WO3 (tungsten trioxide) [R-3c]; DFT-r2SCAN; formation enthalpy: -2.25 eV/atom; vs measured: WO3 (P21/c): formation enthalpy = -200 kcal/mol